WMoS2Se2 (P3m1, #156), neutral hydrogen at an interstitial site, supercell size: 36 atoms | PBE+D3(BJ) | calculated energy gap between occupied and unoccupied states: 0.000 eV
Hf3NbN4 (C2/m, #12) | GGA-PBE | formation energy: -1.6 eV per atom
Hf3Sb2S3 (P-62m, #189), (10-10) facet, 18.7 Å thick film | GGA-PBEsol | ⟨dNN⟩: 2.546 Å | z_max − z_min of the slab's atomic positions: 17.26 Å | shortest interatomic contact: 2.283 Å
Co2NiSi6 (I4/mmm, #139), (100) facet, 3.8 Å thick film | r²SCAN (remark: doubtful: it includes the strain energy of another functional's geometry) | surface energy γ: 1.7 J/m2
KCu4Se3 (P4/mmm), neutral Cu vacancy, 32-atom cell | r²SCAN | D(E) averaged from about 0.4 eV below to about 0.4 eV above EF: 0.538 states/eV per atom
RhPtO4 (Cmmm), (010) surface, 9.7 Å film | MACE-MPA-0 (machine-learned potential) | surface energy γ: 0.7 J/m2
Ta2O5 (Cmmm), neutral O vacancy (site 1 of 3), 28-atom cell | GGA-PBE (remark: doubtful: the moment doesn't fit the electron count, so bands are partly filled on this k-mesh) | net μ_spin per cell: 1.191 μ_B | largest atomic spin magnetic moment: 0.265 μ_B
HfSnO4 (P21/m), (001) surface, 13.6 Å film | GGA-PBE | calculated minimum vertical band gap: 2.001 eV
Sn3S2Se4 (P3m1, #156), neutral selenium monovacancy (site 4 of 4), supercell size: 36 atoms | PBE+D3(BJ) | average outward displacement of the defect's nearest neighbors: 0.010 Å | maximum host-atom displacement: 0.642 Å
L10 CoNi (P4/mmm), (110) surface, 5.1 Å film | GGA-PBEsol | E_vac − EF: 4.9 eV
SnSi4C3Ge2 (P3m1, #156), neutral antisite silicon on the germanium sublattice (3-fold site), pure-element reservoirs, 30-atom supercell | GGA-PBE | ΔEf: -0.3 eV
Ge4Bi3SbTe10 (Pm, #6) | PET-OMat-S (machine-learned potential) | formation energy: -0.1 eV per atom
1T-TiSe2 (P-3m1), sheet, 3 layers | rev-vdW-DF2 | D(E) averaged from about 0.2 eV below to about 0.2 eV above EF: 0.317 states/eV per atom
TaMoS2Se2 (P3m1, #156), neutral sulfur monovacancy (next to 3 Ta), pure-element reservoirs, 24-atom supercell | optB88-vdW (remark: doubtful: it includes the strain energy of another functional's geometry) | ΔEf: 3.3 eV
orthorhombic CaCl2 (Pnnm), Se substituting for Cl, 1 in 16 | r²SCAN | length of lattice vector a: 6.252 Å | b lattice parameter: 6.544 Å | unit cell dimension c: 4.168 Å | doped-site bond distance d_avg, averaged over the 3 nearest neighbours: 2.903 Å | per-atom volume change ΔV/V0: 0.834 %
Sn2S3Se (Cm) | PBE+D3(BJ) (remark: doubtful) | hole conductivity effective mass (directional harmonic mean): 0.838 mₑ
alpha-zinc chloride, silver on the zinc site, sublattice concentration 1/10 | r2SCAN+rVV10 | net μ_spin per cell: 1 μ_B | largest atomic spin magnetic moment: 0.371 μ_B
GaAlAs2 (Pmn21, #31), (100) facet, 8.1 Å thick film | r²SCAN | CBM depth below vacuum: 3.8 eV
Sn3MgO4, nanosheet | r²SCAN | average electron effective mass: 0.65 mₑ
HfZrSe4 (P-3m1, #164) | HSE | calculated maximum gap around the Fermi energy: 0.734 eV | calculated energy gap between occupied and unoccupied states: 0.734 eV
CdZn5S6 (P3m1, #156) | HSE06@PBE | calculated maximum gap around the Fermi energy: 2.748 eV | calculated energy gap between occupied and unoccupied states: 2.748 eV
PbSiGe2 (P3m1, #156), (11-20) facet, 4.2 Å thick film | GGA-PBE | calculated energy band gap: 0.4 eV
HfGeZrTiO8 (I-4, #82) | GGA-PBEsol | mass per unit volume: 6.884 g/cc | ⟨dNN⟩: 1.867 Å | length of lattice vector a: 4.899 Å | unit cell dimension c: 10.42 Å | Hf–neighbour distance averaged over the 4 closest atoms: 2.095 Å | Ge–neighbour distance averaged over the 4 closest atoms: 1.777 Å
TaMoTe4 (P-6m2), neutral O interstitial, 24-atom cell, from the pure elements | rev-vdW-DF2 | ΔEf: -2.5 eV
Sb4S5Se (P1, #1), titanium on the antimony site (site 2 of 4), sublattice concentration 1/12 | PBE0 (remark: doubtful: a missing or small moment may come from starting with too little spin, or none) | calculated maximum gap around the Fermi energy: 0.847 eV | calculated energy gap between occupied and unoccupied states: 0.000 eV | net μ_spin per cell: 0.000 μ_B | largest atomic spin magnetic moment: 0.002 μ_B
TaZrTeS3 (Pm) | PBE+D3(BJ) | D(E) averaged from about 0.4 eV below to about 0.4 eV above EF: 0.400 states/eV per atom | ΔE_mix vs. P2/m TaZrS4 and P2/m TaZrTe4: 8.962 meV per atom
K2RbBi (Fm-3m, #225) | r2SCAN+D3(BJ) (remark: doubtful: it includes the strain energy of another functional's geometry) | ΔE_mix vs. Fm-3m Rb3Bi and Fm-3m K3Bi: -24.62 meV per atom
ZnCd3Te4 (Pm-3m, #221) | GGA-PBEsol | formation energy: -0.2 eV per atom
Ba2CdAs2 (Cmc21), (100) surface, 9.1 Å film | GGA-PBE | E_vac − E_VBM: 3.4 eV
Ca2Ir2SO5 (Cm, #8) | SevenNet-l3i5 (machine-learned potential) | V/N: 13 A^3/atom
cuprite-type silver oxide, (111) facet, 5.4 Å thick film | PBE+D3(BJ) | CBM depth below vacuum: 4.6 eV
lanthanum yttrium oxide (P3m1, #156), (11-20) facet, 7.6 Å thick film | GGA-PBEsol | CBM depth below vacuum: 1.3 eV